compound, space group, method, result
SrCl2, #62, DFT-HSE06, maximum zone-centre vibrational frequency of the computational cell 210.7 1/cm
Ca2Hf3ZrIr4, #21, PET-OMAD-S (machine-learned potential), maximum zone-centre vibrational frequency of the computational cell 231.9 1/cm; energy relative to the composition-weighted average of CaHf2Ir2 and CaZr2Ir2 in their I4/mmm forms 0.894 meV atom⁻¹
CoGe2, Fm-3m, DFT-PBEsol, maximum zone-centre vibrational frequency of the computational cell 248.9 1/cm
Ca2ThTe3S, #38, r²SCAN+D3(BJ)-ATM, maximum zone-centre vibrational frequency of the computational cell 230.3 1/cm; energy relative to the composition-weighted average of Ca2ThTe4 and Ca2ThS4 in their Cmmm forms 5.681 meV atom⁻¹